Calculated properties

triclinic Ba3SrSb2O9 (P-1)
functional: r2SCAN
electron density-of-states effective mass: 0.44 m_e
effective DOS Nc (T = 300 K): 7.3e+18 cm^-3
energy separation between the two lowest conduction bands: 0.65 eV
hole mass: 9.4 m_e
density of states effective mass of holes: 8.7 m_e
effective density of states in the valence band at room temperature: 6.4e+20 cm^-3

orthorhombic hafnium(IV) oxide (Pbcn)
functional: r2SCAN
electron density-of-states effective mass: 1.5 m_e
effective DOS Nc (T = 300 K): 4.7e+19 cm^-3
energy separation between the two lowest conduction bands: 0.00 eV
hole mass: 3.3 m_e
density of states effective mass of holes: 3.4 m_e
effective density of states in the valence band at room temperature: 1.5e+20 cm^-3

orthorhombic Cs4OF2 (Pbam)
functional: r2SCAN+rVV10
electron density-of-states effective mass: 0.45 m_e
effective DOS Nc (T = 300 K): 7.5e+18 cm^-3
energy separation between the two lowest conduction bands: 0.53 eV
hole mass: 6.1 m_e
density of states effective mass of holes: 8.8 m_e
effective density of states in the valence band at room temperature: 6.6e+20 cm^-3

monoclinic TlTi2Br6 (C2/m)
functional: r2SCAN+U+rVV10
electron density-of-states effective mass: 2.6 m_e
effective DOS Nc (T = 300 K): 1.1e+20 cm^-3
splitting between the lowest CB and the next like-spin CB: 0.86 eV
exchange splitting between the conduction band minima of the two spin channels: 1.56 eV
hole mass: 4.0 m_e
density of states effective mass of holes: 4.4 m_e

orthorhombic Rb3PaO4 (Cmmm)
functional: r2SCAN
electron density-of-states effective mass: 0.73 m_e
effective DOS Nc (T = 300 K): 1.6e+19 cm^-3
energy separation between the two lowest conduction bands: 0.46 eV
hole mass: 2.7 m_e
density of states effective mass of holes: 3.2 m_e
effective density of states in the valence band at room temperature: 1.5e+20 cm^-3

Y2Mo3O12 (C2/c)
functional: r2SCAN
electron density-of-states effective mass: 3.8 m_e
effective DOS Nc (T = 300 K): 1.9e+20 cm^-3
energy separation between the two lowest conduction bands: 0.00 eV
hole mass: 5.6 m_e
density of states effective mass of holes: 6.6 m_e
effective density of states in the valence band at room temperature: 4.3e+20 cm^-3

orthorhombic LiY4AgO8 (Cmmm)
functional: r2SCAN
electron density-of-states effective mass: 3.6 m_e
effective DOS Nc (T = 300 K): 1.7e+20 cm^-3
energy separation between the two lowest conduction bands: 3.91 eV
hole mass: 1.6 m_e
density of states effective mass of holes: 4.9 m_e
effective density of states in the valence band at room temperature: 2.7e+20 cm^-3

monoclinic Zr3O3N2 (Cm)
functional: r2SCAN
electron density-of-states effective mass: 1.8 m_e
effective DOS Nc (T = 300 K): 5.9e+19 cm^-3
energy separation between the two lowest conduction bands: 0.21 eV
hole mass: 1.7 m_e
density of states effective mass of holes: 6.6 m_e
effective density of states in the valence band at room temperature: 4.3e+20 cm^-3

orthorhombic Sr2TaO3N (Immm)
functional: r2SCAN
electron density-of-states effective mass: 1.0 m_e
effective DOS Nc (T = 300 K): 2.6e+19 cm^-3
energy separation between the two lowest conduction bands: 1.04 eV
hole mass: 0.40 m_e
density of states effective mass of holes: 1.1 m_e
effective density of states in the valence band at room temperature: 2.9e+19 cm^-3

rhombohedral NaAc2US6 (R3)
functional: r2SCAN+rVV10
electron density-of-states effective mass: 12 m_e
effective DOS Nc (T = 300 K): 1.1e+21 cm^-3
splitting between the lowest CB and the next like-spin CB: 0.02 eV
density of states effective mass of holes: 26 m_e
effective density of states in the valence band at room temperature: 3.4e+21 cm^-3
valence-band separation Ev1 − Ev2 within the VBM spin channel: 0.65 eV

triclinic copper(II) niobate (P-1)
functional: r2SCAN
electron density-of-states effective mass: 9.2 m_e
effective DOS Nc (T = 300 K): 6.9e+20 cm^-3
splitting between the lowest CB and the next like-spin CB: 1.65 eV
hole mass: 4.0 m_e
density of states effective mass of holes: 6.2 m_e
effective density of states in the valence band at room temperature: 3.9e+20 cm^-3

monoclinic Rb3TlAc2O6 (C2/m)
functional: r2SCAN
electron density-of-states effective mass: 0.50 m_e
effective DOS Nc (T = 300 K): 8.9e+18 cm^-3
energy separation between the two lowest conduction bands: 3.04 eV
hole mass: 2.9 m_e
density of states effective mass of holes: 6.8 m_e
effective density of states in the valence band at room temperature: 4.5e+20 cm^-3

gamma-phosphorus(V) nitride
functional: r2SCAN
electron density-of-states effective mass: 2.5 m_e
effective DOS Nc (T = 300 K): 1e+20 cm^-3
energy separation between the two lowest conduction bands: 1.01 eV
hole mass: 1.1 m_e
density of states effective mass of holes: 3.5 m_e
effective density of states in the valence band at room temperature: 1.7e+20 cm^-3

rhombohedral Cs2Ce(BO3)2 (R-3m)
functional: r2SCAN
electron density-of-states effective mass: 28 m_e
effective DOS Nc (T = 300 K): 3.7e+21 cm^-3
energy separation between the two lowest conduction bands: 0.13 eV
hole mass: 2.5 m_e
density of states effective mass of holes: 4.2 m_e
effective density of states in the valence band at room temperature: 2.1e+20 cm^-3

monoclinic BaCrSeO6 (C2)
functional: r2SCAN
electron density-of-states effective mass: 15 m_e
effective DOS Nc (T = 300 K): 1.5e+21 cm^-3
splitting between the lowest CB and the next like-spin CB: 0.95 eV
hole mass: 8.5 m_e
density of states effective mass of holes: 9.4 m_e
effective density of states in the valence band at room temperature: 7.2e+20 cm^-3

rhombohedral Sr2ScWO6 (R-3)
functional: r2SCAN+U
electron density-of-states effective mass: 1.3 m_e
effective DOS Nc (T = 300 K): 3.8e+19 cm^-3
splitting between the lowest CB and the next like-spin CB: 0.00 eV
hole mass: 2.9 m_e
density of states effective mass of holes: 6.0 m_e
effective density of states in the valence band at room temperature: 3.7e+20 cm^-3